Simulation summary

Formula & Symmetry & Case & Theory & E(+1/0) - E_VBM [eV] & E_CBM - E(+1/0) [eV] & E(0/-1) - E_VBM [eV] & E_CBM - E(0/-1) [eV] & E(-1/-2) - E_VBM [eV] & E_CBM - E(-1/-2) [eV] \\
\hline
Al₃GaP₄ & P4̄3m, #215 & K_{Al} defect, ordered alloy & DD-RSH-CAM & 0.61 & 1.85 & 1.18 & 1.29 & 1.59 & 0.87 \\